Simulation summary

At the PBEsol on rescaled r2SCAN geometries level, F trapped at a vacancy of Si in IrSi (Pnma) (F next to 4 Ir) (remark: not checked against measurements) shows a binding energy of interstitial F to the vacancy (positive if they attract, without zero-point energy) of 2.14 eV and a binding energy of interstitial F to the vacancy (positive if they attract, with zero-point energy from r2SCAN) of 2.17 eV.
According to PBEsol on rescaled r2SCAN geometries, fluorine trapped by the tantalum vacancy in hexagonal tantalum nitride Ta5N6 (P6_3/mcm) (most stable of the nonequivalent Ta vacancy sites, F with 2 Ta and 4 N neighbors) (remark: not checked against measurements; the real crystal is probably full of vacancies, unlike this ideal one; includes the vacancy's move to another kind of site; a site further from the vacancy may bind it more) has a binding energy of interstitial F to the vacancy (positive if they attract, without zero-point energy) of 0.38 eV and a binding energy of interstitial F to the vacancy (positive if they attract, with zero-point energy from r2SCAN) of 0.36 eV.
At the r2SCAN+rVV10 on rescaled r2SCAN geometries level, fluorine trapped by the silicon vacancy in hexagonal pentatitanium trisilicide (P6_3/mcm) (F adjacent to 3 Ti) (remark: not checked against measurements) shows a binding energy of interstitial F to the vacancy (positive if they attract, without zero-point energy) of 0.14 eV and a binding energy of interstitial F to the vacancy (positive if they attract, with zero-point energy from r2SCAN) of 0.13 eV.